DFT results

A Hg substitutional on Ge in rutile germanium oxide (space group P4_2/mnm) (charge +1, spin 1/2, about D2h symmetry, nucleus: Hg with 6 O at 2.00 to 2.08 Å, part of the defect and with the most spin) was studied in HSE06 hybrid DFT (remark: the isotropic part lacks core polarization), where its principal ¹⁹⁹Hg hyperfine value (smallest in size) equals -774 MHz, its principal ¹⁹⁹Hg hyperfine value (middle in size) equals -1139 MHz and its principal ¹⁹⁹Hg hyperfine value (largest in size) equals -1249 MHz.